Task: estimate the PBEsol result for a (10-10)-oriented film of Co2Ni2Cu (thickness: approx. 8 Å, indexing: ordered cell, substitution: Pt for outermost Ni).
Answer: density of states within about 0.2 eV of the Fermi energy 1.061 states/eV per atom, spin polarization P close to the Fermi level -59.94 % and largest atomic spin magnetic moment 1.931 μ_B

Q: What does r²SCAN give for a (001)-oriented film of Ti5O2 (thickness ≈ 8 Å)?
A: The density of states within about 0.2 eV of the Fermi energy is 0.788 states/eV per atom.

Task: estimate the HSEsol result for LaO in I-43m.
Answer: density of states within about 0.2 eV of the Fermi energy 0.514 states/eV per atom

Task: estimate the AM05 result for the (110) facet of WNi3Zn2 in P4/mmm (11.3-Å-thick slab).
Answer: density of states within about 0.2 eV of the Fermi energy 0.597 states/eV per atom

Task: estimate the PBEsol result for NiCu6 in C2/m.
Answer: density of states within about 0.2 eV of the Fermi energy 0.429 states/eV per atom

Task: estimate the MS-B86bl result for the (110) surface of TaCo2Ga in Fm-3m (8.3 Å film).
Answer: density of states within about 0.2 eV of the Fermi energy 0.538 states/eV per atom, spin polarization P close to the Fermi level 10.24 % and largest atomic spin magnetic moment 0.999 μ_B

Q: What does r²SCAN give for the (001) facet of IrNi2 in I4/mmm (5.1-Å-thick slab) (remark: doubtful)?
A: The density of states within about 0.2 eV of the Fermi energy is 1.824 states/eV per atom.

Q: What does r²SCAN give for the (100) surface of Ru3Al2B2 in Cmmm (4.5 Å film)?
A: The density of states within about 0.2 eV of the Fermi energy is 0.694 states/eV per atom.

Q: What does PBEsol give for the (100) facet of UBi2 in P4/nmm (8.8-Å-thick slab) (remark: not the ground state)?
A: The density of states within about 0.2 eV of the Fermi energy is 2.678 states/eV per atom, the spin polarization P close to the Fermi level is 76.49 % and the largest atomic spin magnetic moment is 2.272 μ_B.

Q: What does r²SCAN give for the (110) facet of MgZrRhZn in F-43m (4.5-Å-thick slab)?
A: The density of states within about 0.2 eV of the Fermi energy is 1.095 states/eV per atom.

Task: estimate the r²SCAN result for the (100) facet of LaAgCuGe2 in I-4m2 (6.4-Å-thick slab) (remark: doubtful).
Answer: density of states within about 0.2 eV of the Fermi energy 0.447 states/eV per atom

Task: estimate the r²SCAN+SOC result for the (110) surface of Sc2HfPd3Ge3 in Amm2 (7.3 Å film).
Answer: density of states within about 0.2 eV of the Fermi energy 0.560 states/eV per atom

Q: What does HSE06 give for the (100) facet of Y2Sc2Ge2N in I4/mmm (6.4-Å-thick slab)?
A: The density of states within about 0.2 eV of the Fermi energy is 0.648 states/eV per atom.

Q: What does TM give for a sheet of NiCuS4 in C2/c (1 layer) (remark: doubtful: the average over energy may be far from the value at the Fermi level itself, and can even change the other way)?
A: The density of states within about 0.2 eV of the Fermi energy is 0.538 states/eV per atom.

Task: estimate the r²SCAN result for a (100)-oriented film of CaPdAuGa2 (around 8 Å in thickness, indices relative to the ordered structure's axes) (remark: doubtful).
Answer: density of states within about 0.2 eV of the Fermi energy 0.599 states/eV per atom

Task: estimate the HSE06 result for the (11-20) facet of VMoN2 in P-6m2 (7.0-Å-thick slab).
Answer: density of states within about 0.2 eV of the Fermi energy 0.294 states/eV per atom